DFT results

Crystal & Space group & System & Theory & Remark & Result \\
\hline
Si2N2O & Cmc21 & vacancy of O, in its lowest form at each charge & DFT-HSE06 & the supercell may bias an open shell's anisotropy; not checked against measurements & ΔE$_{form}$ at ε$_{vol}$ = -1.5% (hydrostatic), q = -1, E$_F$ at VBM -70 meV; ΔE$_{form}$ at ε$_{vol}$ = +1.5% (hydrostatic), q = -1, E$_F$ at VBM 77 meV; E$_{form}$(ε$_{biax}$ = -2%) − E$_{form}$(ε$_{biax}$ = 0), (001) plane, q = -1, E$_F$ = E$_V$ -288 meV; strain-induced shift in formation energy for charge state q = -1 with E$_F$ at the valence band maximum, uniaxial stress along [100], ε = -1% -141 meV; strain-induced shift in formation energy for charge state q = -1 with E$_F$ at the valence band maximum, uniaxial stress along [100], ε = +1% 115 meV \\
4H-SiC & P63mc & Fe on Si's site, in its lowest form at each charge & DFT-HSE06 & the spin is unsure; not checked against measurements & ΔE$_{form}$ at ε$_{vol}$ = -1.5% (hydrostatic), q = +1, E$_F$ at VBM 46 meV; ΔE$_{form}$ at ε$_{vol}$ = +1.5% (hydrostatic), q = +1, E$_F$ at VBM -48 meV; E$_{form}$(ε$_{biax}$ = -2%) − E$_{form}$(ε$_{biax}$ = 0), (001) plane, q = +1, E$_F$ = E$_V$ 20 meV; E$_{form}$(ε$_{biax}$ = +2%) − E$_{form}$(ε$_{biax}$ = 0), (001) plane, q = +1, E$_F$ = E$_V$ 76 meV; ΔE$_{form}$ (-1% strain, uniaxial stress ∥ [100], q = +1, E$_F$ at VBM, most stable orientation) 57 meV; ΔE$_{form}$ (+1% strain, uniaxial stress ∥ [100], q = +1, E$_F$ at VBM, most stable orientation) 34 meV \\
beta-Si3N4 & P63/m & interstitial Ag, in its lowest form at each charge & DFT-HSE06 & not checked against measurements & ΔE$_{form}$ at ε$_{vol}$ = -1.5% (hydrostatic), q = -1, E$_F$ at VBM 121 meV; ΔE$_{form}$ at ε$_{vol}$ = +1.5% (hydrostatic), q = -1, E$_F$ at VBM -121 meV; E$_{form}$(ε$_{biax}$ = -2%) − E$_{form}$(ε$_{biax}$ = 0), (001) plane, q = -1, E$_F$ = E$_V$ 285 meV; E$_{form}$(ε$_{biax}$ = +2%) − E$_{form}$(ε$_{biax}$ = 0), (001) plane, q = -1, E$_F$ = E$_V$ -277 meV; ΔE$_{form}$ (-1% strain, uniaxial stress ∥ [100], q = -1, E$_F$ at VBM, most stable orientation) -6 meV; ΔE$_{form}$ (+1% strain, uniaxial stress ∥ [100], q = -1, E$_F$ at VBM, most stable orientation) -119 meV \\
monoclinic hafnium dioxide & No. 14 & interstitial Ti atom, most stable configuration of each charge state & DFT-HSE06 & the spin is unsure; not checked against measurements & ΔE$_{form}$ at ε$_{vol}$ = -1.5% (hydrostatic), q = +2, E$_F$ at VBM 116 meV; ΔE$_{form}$ at ε$_{vol}$ = +1.5% (hydrostatic), q = +2, E$_F$ at VBM -149 meV; E$_{form}$(ε$_{biax}$ = -2%) − E$_{form}$(ε$_{biax}$ = 0), (001) plane, q = +2, E$_F$ = E$_V$ 174 meV; E$_{form}$(ε$_{biax}$ = +2%) − E$_{form}$(ε$_{biax}$ = 0), (001) plane, q = +2, E$_F$ = E$_V$ -279 meV; strain-induced shift in formation energy for charge state q = +2 with E$_F$ at the valence band maximum, uniaxial stress along [100], ε = -1% -58 meV; strain-induced shift in formation energy for charge state q = +2 with E$_F$ at the valence band maximum, uniaxial stress along [100], ε = +1% 45 meV \\
c-silicon & - & As–Si complex (As$_{\mathrm{Si}}$–Si$_{\mathrm{i}}$), most stable configuration of each charge state & DFT-HSE06 & - & ΔE$_{form}$ at ε$_{vol}$ = -1.5% (hydrostatic), q = +1, E$_F$ at VBM 158 meV; ΔE$_{form}$ at ε$_{vol}$ = +1.5% (hydrostatic), q = +1, E$_F$ at VBM -155 meV; formation energy relative to the unstrained crystal at -2% biaxial strain in the (001) plane, most stable orientation, defect charge +1, Fermi energy at the valence band edge 304 meV; formation energy relative to the unstrained crystal at +2% biaxial strain in the (001) plane, most stable orientation, defect charge +1, Fermi energy at the valence band edge -175 meV; ΔE$_{form}$ (-1% strain, uniaxial stress ∥ [110], q = +1, E$_F$ at VBM, most stable orientation) 87 meV; ΔE$_{form}$ (+1% strain, uniaxial stress ∥ [110], q = +1, E$_F$ at VBM, most stable orientation) -100 meV \\
bixbyite indium sesquioxide & No. 206 & C–N complex (C$_{\mathrm{O}}$–N$_{\mathrm{O}}$), most stable configuration of each charge state & DFT-HSE06 & not checked against measurements & ΔE$_{form}$ at ε$_{vol}$ = -1.5% (hydrostatic), q = +3, E$_F$ at VBM 206 meV; ΔE$_{form}$ at ε$_{vol}$ = +1.5% (hydrostatic), q = +3, E$_F$ at VBM -216 meV; formation energy relative to the unstrained crystal at -2% biaxial strain in the (001) plane, most stable orientation, defect charge +3, Fermi energy at the valence band edge 343 meV; formation energy relative to the unstrained crystal at +2% biaxial strain in the (001) plane, most stable orientation, defect charge +3, Fermi energy at the valence band edge -253 meV; ΔE$_{form}$ (-1% strain, uniaxial stress ∥ [110], q = +3, E$_F$ at VBM, most stable orientation) 39 meV; ΔE$_{form}$ (+1% strain, uniaxial stress ∥ [110], q = +3, E$_F$ at VBM, most stable orientation) -68 meV \\
α-aluminium oxide & No. 167 & Nb-on-Al substitution, most stable configuration of each charge state & DFT-HSE06 & the supercell may bias an open shell's anisotropy; not checked against measurements & ΔE$_{form}$ at ε$_{vol}$ = -1.5% (hydrostatic), q = +1, E$_F$ at VBM 227 meV; ΔE$_{form}$ at ε$_{vol}$ = +1.5% (hydrostatic), q = +1, E$_F$ at VBM -218 meV; E$_{form}$(ε$_{biax}$ = -2%) − E$_{form}$(ε$_{biax}$ = 0), (001) plane, q = +1, E$_F$ = E$_V$ 558 meV; E$_{form}$(ε$_{biax}$ = +2%) − E$_{form}$(ε$_{biax}$ = 0), (001) plane, q = +1, E$_F$ = E$_V$ -322 meV; ΔE$_{form}$ (-1% strain, uniaxial stress ∥ [100], q = +1, E$_F$ at VBM, most stable orientation) 79 meV; ΔE$_{form}$ (+1% strain, uniaxial stress ∥ [100], q = +1, E$_F$ at VBM, most stable orientation) -73 meV \\
diamond (carbon) & - & Ge-vacancy complex (Ge$_{\mathrm{C}}$–V$_{\mathrm{C}}$), most stable configuration of each charge state & DFT-HSE06 & - & ΔE^f (q = 0, hydrostatic, ΔV/V$_0$ = -1.5%) 230 meV; ΔE^f (q = 0, hydrostatic, ΔV/V$_0$ = +1.5%) -230 meV; strain-induced change in formation energy of the defect in charge state 0, most favourable orientation, (001) biaxial strain of -2% 506 meV; strain-induced change in formation energy of the defect in charge state 0, most favourable orientation, (001) biaxial strain of +2% -569 meV; strain-induced shift in formation energy for the lowest-energy defect orientation, uniaxial stress along [110], -1% strain, q = 0 -16 meV; strain-induced shift in formation energy for the lowest-energy defect orientation, uniaxial stress along [110], +1% strain, q = 0 -282 meV \\